Within DFT-r2SCAN, monoclinic CuSbTe [No. 15] is found to have a lowest optical phonon frequency at Γ (imaginary shown as negative) of 40.89 cm-1.

Ge2TeSe4S2 [C2] (-2% uniaxial strain along [010]) was studied in rVV10, where its lowest optical phonon frequency at Γ (imaginary shown as negative) equals 54.83 cm-1.

Within DFT-r2SCAN, orthorhombic Ag2GeSe2Te [No. 44] is found to have a lowest optical phonon frequency at Γ (imaginary shown as negative) of 20.37 cm-1.

Within BEEF-vdW, rhombohedral Ga5As4Sb [No. 160] is found to have a lowest optical phonon frequency at Γ (imaginary shown as negative) of 26.93 cm-1.